First-principles data

Calculations on NiCuAl (P3m1, No. 156) with PBEsol yield an a of 2.651 angstrom, a unit-cell edge length c of 5.972 angstrom, a D_calc of 6.820 g/cc, an average nearest-neighbor distance of 2.462 angstrom and a minimum nearest-neighbour distance of 2.435 angstrom.

With PBE+D3(BJ), we obtain for As_S in In₃GaSe₃S (P3m1, No. 156) (site fraction 1/4) an a of 3.955 angstrom, a unit-cell edge length c of 16.30 angstrom, an average nearest-neighbor distance at the 3-coordinate dopant site of 2.595 angstrom and a volumetric strain based on volume per atom of 0.191 %.

With r²SCAN, we obtain for SrCaTi₂O₆ (I4̄2m, No. 121) an a of 5.432 angstrom and a unit-cell edge length c of 7.829 angstrom.

Calculations on cubic GaSb with PBEsol yield an a of 6.112 angstrom. Measurements on GaSb (F-43m) find a = 6.095 Å (zincblende, 77 K).